Simulation summary

Calculations on the Zr-Ta-Mo compound ZrTaMo14 (space group Cmmm, #65) with DFT (r2SCAN) yield an a-axis lattice constant of 6.355 Å, a unit-cell edge length b of 8.985 Å and a cell parameter along the c axis of 9.005 Å.